[PBEsol] SrMg2Ti2O7 (space group Imm2), -2% uniaxial strain along [100]: calculated band gap = 2.30 eV
[HSE06] WGeSi (space group I4mm): calculated band gap = 0.00 eV
[r²SCAN] Hf3Ba3Sb2P4 (space group P-1): lowest optical phonon at the zone centre (negative if imaginary) = 63.24 cm⁻¹
[r²SCAN] CsCoS2 (space group Immm), -2.4% uniaxial strain along [001]: magnetic moment = 0.95 μB per atom